compound & space group & case & measured & theory & remark & surface energy σ [J/m2] \\
\hline
In2Ga3As5 & C2 & (100) surface, 13.9 Å film & - & PET-OMat-S (machine-learned potential) & - & 0.69 \\
IrCS₄(010) & #14 & 11.3 Å thick film & - & DFT (PBEsol) & - & 0.63 \\
GeSiO₄(010) & #65 & 12.3 Å thick film & - & PBE+D3(BJ) & doubtful: it includes the strain energy of another functional's geometry & 1.30 \\
chalcopyrite CuGaTe₂(110) & - & 4.2 Å thick film & - & DFT (r2SCAN) & - & 0.32 \\
Au₅Ag(100) & #12 & 21.5 Å thick film & - & DFT (PBE) & - & 0.68 \\
WC-type VN(11-20) & #187 & 4.1 Å thick film & - & PET-OMat-S (machine-learned potential) & - & 3.09 \\
PtAgCu₂(110) & #25 & 4.4 Å thick film & - & DFT-LDA & doubtful: it includes the strain energy of another functional's geometry & 1.89 \\
alpha-PbF₂(010) & #62 & 7.7 Å thick film & - & RPBE & doubtful: it includes the strain energy of another functional's geometry & 0.07 \\
rock-salt TlBr(001) & - & 10.2 Å thick film & - & PBE+rVV10L & doubtful: it includes the strain energy of another functional's geometry & 0.15 \\
MgCdSe₂(10-10) & #186 & 7.5 Å thick film & - & DFT (PBE) & - & 0.38 \\
NbRu₂Al(110) & #123 & 8.7 Å thick film & - & CHGNet 0.3.0 (machine-learned potential) & - & 1.20 \\
rock-salt NbC(001) & - & 11.2 Å thick film & NbC (Fm-3m): mean surface energy 2.35 J/m² & MACE-MPA-0 (machine-learned potential) & - & 1.56 \\
Al2NP & R3m & (11-20) surface, 6.9 Å film & - & PET-OMat-S (machine-learned potential) & - & 0.50 \\
NiFe(110) & #129 & 5.3 Å thick film & - & MACE-MPA-0 (machine-learned potential) & - & 2.41 \\
MoCr₂Si₆(001) & #21 & 19.3 Å thick film & - & DFT (PBE) & doubtful & 1.88 \\
In₂Al₃P₂As₃(11-20) & #160 & 4.1 Å thick film & - & DFT (PBE) & - & 0.49 \\